Formula; Space group; System; Functional; Remark; Result
O-covered W(110) (0.50 ML, threefold sites, 2×1); -; "surface W atom (bonded to 10 W, and to F of the adsorbate; 1.2 Å below the adsorbate-free surface's top heavy atom) beside reacted MoF6 (split into F5Mo (on O and W) and F (on W)), coverage 0.88 per nm²"; RPBE ΔSCF on r2SCAN+rVV10 geometries; "its lab check passed, but had no case like this; other products may be lower"; "W 4f7/2 BE (vs. EF, one-point calibration to experiment) 31.31 eV; W 4f7/2 core-level shift with respect to the substrate line -0.08 eV"
β-Ga₂O₃; -; selenium replacing oxygen (Se_{O}), charge +1, spin 1/2, on the O site with 3 Ga at a mean 1.91 Å, about C1 symmetry, nucleus: O with 4 Ga at 1.88 to 2.14 Å, 2.98 Å from the atom with the most spin; DD-PBE0 on HSE06 geometries; this charge is never the stable one; "Fermi contact hyperfine coupling a_iso of ¹⁷O -15.7 MHz; uniaxial hyperfine constant b of the oxygen-17 nucleus (A∥ = a + 2b) -4.89 MHz; ¹⁷O quadrupole coupling constant -1.98 MHz; spin-up minus spin-down electron count in the atom's Voronoi cell 0.029 electrons"
additional magnesium atom in an a-C:H matrix with 36 atomic percent hydrogen; -; charge 0, mean over cells' lowest sites; r2SCAN; "not checked against measurements; the glass is a bond-switching model; the glass settled further in some cells"; "formation energy in the Mg-rich limit (bulk Mg reference) 1.12 eV; solution energy relative to a free Mg atom -0.59 eV"
an O vacancy in amorphous In-Zn oxide (In:Zn = 1:1); -; 25 sampled sites that can trap electrons, Fermi level at the conduction band minimum; HSE06; "a learned potential made the glass; not checked against measurements"; "percentage of sites with q = +2 as the lowest-energy charge state 76 %; percentage of sites with q = 0 as the lowest-energy charge state 24 %"
Ru; P6₃/mmc, no. 194; brittle cleavage along a (0001) sheet of Ni solutes occupying Ru lattice sites, 3.95 Ni per nm² or 1 per 4 primitive cells of the plane, neutral cell, cut between atomic planes 2.13 Å apart; PBEsol on rescaled r2SCAN geometries; not checked against measurements; "change in rigid work of separation per Ni atom relative to the pure crystal -0.64 eV; maximum traction under rigid separation (estimated at the r2SCAN peak-traction opening) 39.8 GPa; relative shift of the maximum traction from the pure-crystal value, estimated at the opening of maximum traction in r2SCAN -5.4 %"
fragmentation of adsorbed CHNH₂ into NH₂ and CH adspecies on Al-terminated NiAl(100); -; -; rev-vdW-DF2; not checked against measurements; energy change of the surface reaction, each species adsorbed on its own -1.38 eV
Pca2₁ Hf₀.₅Zr₀.₅O₂ with Sc on 6.25% and W on 3.12% of the cation sites; -; stress-free, one quasi-random Zr15Hf14Sc2WO64 cell; HSE06 on r2SCAN+rVV10 geometries; not checked against measurements; calculated band gap (counting any defect levels) 3.99 eV
α-Al₂O₃(0001) after hydroxylation, with 5.1 OH/nm² in terminal and 5.1 OH/nm² in bridging positions; -; "N atom (in C9H24HfN3; bonded to 2 C and Hf; one of 3 alike) of the adsorbed product of the step O-H* + Hf(NEtMe)4 → O-Hf(NEtMe)3* + HNEtMe, coverage 0.73 per nm²"; PBEsol ΔSCF on r2SCAN+rVV10 geometries; "not checked against measurements; the product may have lower forms"; nitrogen 1s core-level shift (CLS) from the N site with 2 C and one Hf as nearest neighbours in an isolated Hf(NEtMe)4 molecule -0.37 eV
amorphous Ga-Zn oxide (Ga:Zn = 1:5); -; "Zn atom (with a share of the trapped electrons; neighbours O at 1.94, 2.02 and 2.06 Å; nearest metal Zn at 2.38 Å; 2.4 Å from the defect) at interstitial H (charge -1; as a hydroxyl; nearest metals Zn at 2.3 Å, Zn at 2.3 Å, Zn at 2.4 Å, Zn at 2.4 Å and Zn at 2.5 Å)"; r2SCAN; "such values missed their lab check; a learned potential made the glass; it may ionize in a larger cell; metals trap two of the electrons, and in HSE06 such forms are almost never as stable as charge +1; includes a lasting rearrangement of the glass"; "nuclear quadrupole coupling constant C_Q of ⁶⁷Zn -15.7 MHz; quadrupole asymmetry parameter η 0.77"
glassy GeS₂; -; reaction S-S + CH3OH → S-OCH3 + H-S of one molecule with one S-S bond, at one 2.06 Å bond picked as typical, with the attacked S bonded to 1 S and 1 Ge, and the leaving S to 2 S at an angle of 107° to the bond; r2SCAN+rVV10; a learned potential made the glass; "zero-point vibrational energy correction for the pre-reactive complex with respect to the separated molecule and glass 0.04 eV; ZPE of the transition state minus that of the free gas and the empty glass -0.10 eV; ZPVE contribution to the reaction energy ΔEr (w.r.t. the gas-phase reactant and guest-free glass) -0.03 eV"
GaAs(110), with one OH on each top Ga and one H on each top As; -; etch step *Ga + *OH + HCl(g) + H2O(g) → *Ga-Cl + H2O(g) + H2O(g) (HCl turning OH into H2O, with H2O as the proton's relay), 1.35 nm² cell; r2SCAN+rVV10; the surface is metastable, as it has a lower form; bond distance of the new Ga–Cl bond in the final state 2.17 Å
Si; -; nickel-selenium pair (Niᵢ–Se_{Si}), charge +1, spin 1/2, about Cs symmetry, nucleus: Se with 1 Ni at 2.43 Å and 4 Si at 2.46 to 2.68 Å, part of the defect, 2.49 Å from the atom with the most spin; r2SCAN on HSE06 geometries; "probably depends on the cell's size; the isotropic part lacks core polarization; in a test radical the isotropic part was over 25% off the all-electron value"; "A_iso(⁷⁷Se) 1709 MHz; ⁷⁷Se dipolar hyperfine constant T (A∥ = A_iso + 2T) -8.02 MHz"
hydroxylated α-cristobalite SiO₂(101) (single silanols, 4.9 OH/nm²); -; "C atom (in C10H10LaO3; bonded to H, 2 C and La; C-C 1.42 to 1.51 Å, C-La 2.68 Å) of the adsorbed product of the step O-La(C5H5)2* + O3 → O-La(C5H5)(C5H5O3)* (earlier: LaCp3 binds at O-H and loses Cp as CpH), coverage 0.61 per nm²"; HSE06 ΔSCF on r2SCAN+rVV10 geometries; "not checked against measurements; the product may have lower forms"; core-level C 1s binding-energy shift (relative to C bonded to H, 2 C and La in gaseous LaCp3) -1.15 eV
4H-SiC; -; interstitial gold (Auᵢ), 4H polytype, charge 0, spin 1/2, about C1 symmetry, nucleus: C with 4 Si at 1.83 to 1.90 Å, 1.83 Å from the atom with the most spin; HSE06; this charge is never the stable one; "smallest-magnitude principal value of the ¹³C hyperfine tensor 26.4 MHz; principal ¹³C hyperfine coupling constant of intermediate magnitude 26.8 MHz; largest-magnitude principal value of the ¹³C hyperfine tensor 39.3 MHz; core-polarization contribution to the ¹³C isotropic hyperfine coupling constant -3.21 MHz"
dissociation of adsorbed HCOOH into adsorbed HCO and OH on Rh(111) with 1.9 cyclopentadienyl (Cp) per nm² already adsorbed; -; 1.57 nm² cell; RPBE//rev-vdW-DF2; any barrier to entering the layer is left out; apparent activation barrier, referenced to the gas-phase reactant 0.86 eV
LiTaO₃; R3c, no. 161; cleavage along a (011̄2) plane decorated with H interstitials, LiNbO3-type structure, 7.12 H per nm² or 2 per primitive cell of the plane, neutral cell, cut between atomic planes 1.03 Å apart, with Li outermost on one side and O on the other; r2SCAN+rVV10 on r2SCAN geometries; not checked against measurements; "maximum traction under rigid separation (estimated at the r2SCAN peak-traction opening) 18.6 GPa; relative shift of the maximum traction from the pure-crystal value, estimated at the opening of maximum traction in r2SCAN -27.5 %"